Calculated properties

(2×1)-reconstructed Si0.5Ge0.5(100) surface with each dimer atom terminated by one hydrogen atom, etch step (*Ge)(*Si)SiH2 + H(g) → (*Ge)SiH3 + *Si• (H• breaking the Si-Si back bond; once the site has reacted with 1 H2), at a site with one Si that starts bonded to H at 1.49, H at 1.49, Si at 2.35 and Ge at 2.39 Å, whose 2.35 Å bond breaks, 1.22 nm² cell; r2SCAN+rVV10 (remark: one random arrangement of the alloy); outward dipole moment of the cell with the products adsorbed, relative to the unreacted surface -0.02 e Å
silicon (100) surface in the 2×1 reconstruction with one fluorine atom at each end of every dimer, etch step (*Si)2(*SiF)SiF + HF(g) → (*Si)(*SiF)SiF2 + *SiH (HF breaking the Si-Si back bond; doped with As; As in place of a subsurface Si, two bonds from the site), computational cell spanning 1.18 nm² in the surface plane; r2SCAN+rVV10 (remark: a state is metallic, and so sensitive to the k-mesh); dipole change Δμ per cell along the outward surface normal (TS minus starting surface) 0.03 e Å; q_Hirshfeld(reacting F, TS) -0.06 e; q_Hirshfeld(reacting H, TS) 0.10 e
low-cristobalite SiO2(101) carrying 4.9 single silanol (≡Si–OH) sites per nm², etch step (*O)3SiF + CHF3(g) → (*O)2SiF2 + *OCHF2 (CHF3 breaking the Si-O back bond), computational cell spanning 1.63 nm² in the surface plane; r2SCAN+rVV10; outward dipole moment of the cell with the products adsorbed, relative to the unreacted surface -0.10 e Å
germanium (100) surface in the 2×1 reconstruction with one chlorine atom at each end of every dimer, etch step (*Ge)2(*GeCl)GeCl + H2O(g) → (*Ge)2(*GeCl)Ge(OH) + HCl(g) (H2O replacing Cl), computational cell spanning 1.28 nm² in the surface plane; r2SCAN+rVV10; change in outward dipole moment per cell after the reaction step and removal of any gaseous product, relative to the surface before the step 0.10 e Å
clean AlN(11-20), neutral Ga atom on Al's site, 1.07 nm² cell; r2SCAN+rVV10; change in the cell's outward dipole (with Ga in the top atomic layer, from the slab with Ga in the fifth atomic layer) -0.02 e Å; change in the cell's outward dipole (with Ga in the second atomic layer, from the slab with Ga in the fifth atomic layer) 0.02 e Å; change in the cell's outward dipole (with Ga in the third atomic layer, from the slab with Ga in the fifth atomic layer) 0.00 e Å; change in the cell's outward dipole (with Ga in the fourth atomic layer, from the slab with Ga in the fifth atomic layer) 0.02 e Å
hydroxylated monoclinic ZrO2(001), with 7.5 bridging OH per nm², reaction O-H* + Hf(NEtMe)4 → O-Hf(NEtMe)3* + HNEtMe (first ligand exchange), 1.07 nm² cell; r2SCAN+rVV10; change in outward dipole moment per cell from the pre-reaction to the post-reaction surface (any gaseous product removed) 0.47 e Å
β-Si3N4(0001) at surface densities of 6.0 F nm⁻² and 6.0 NH nm⁻², etch step (*N)2(*NH)SiF + HF(g) + HF(g) → (*N)2SiF2···*NH2 + HF(g) (HF adding across the Si-N back bond (to *NH), with a second HF as the proton's relay), computational cell spanning 1.50 nm² in the surface plane; r2SCAN+rVV10; dipole change Δμ per cell along the outward surface normal (TS minus starting surface) -0.54 e Å; change in outward dipole moment per cell after the reaction step and removal of any gaseous product, relative to the surface before the step -0.17 e Å